Calculated properties

## bcc Ta
DFT (LDA) results
average DOS within approximately ±0.4 eV of the Fermi level: 1.336 states/eV per atom

## ordered GaP₀.₇₅As₀.₂₅ (P-4m2), V_P⁰ defect (site 2 of 2), 32-atom supercell
optB88-vdW results
computed width of the largest electronic gap close to EF: 0.501 eV
computed highest occupied to lowest unoccupied eigenvalue gap: 0.000 eV
experiment: GaP0.75As0.25 (alloy, F-43m): band gap 2.12 eV (300 K, indirect, single-crystal epitaxial film, optical measurement)

## CoIr (P6₃/mmc), (10-10) slab, d_slab = 6.9 Å
DFT-PBE results
remark: not the ground state
surface energy: 2.3 J/m^2

## MgZn2S2Se (P3m1)
PET-OMAD-S+D3(BJ) (machine-learned potential) results
lowest zone-center optical phonon frequency (negative if imaginary): 48.12 cm-1

## half-Heusler CoZrSb (F-43m), (110) slab, d_slab = 6.5 Å
DFT (r2SCAN) results
surface energy: 1.9 J/m^2

## AgAl (R-3m)
RPBE results
average DOS within approximately ±0.2 eV of the Fermi level: 0.343 states/eV per atom

## ferroelectric NbLiO₃ (R3c), Na_Li defect, on 1 of 8 sublattice sites
DFT-PBE results
energy of substitution: 0.7 eV

## α-Zr (P63/mmc), (11-20) surface, 11.1 Å film
EAM (force field) results
surface energy: 1.5 J/m^2
experiment: Zr (α (hcp), P63/mmc): mean surface energy 1.9 J/m²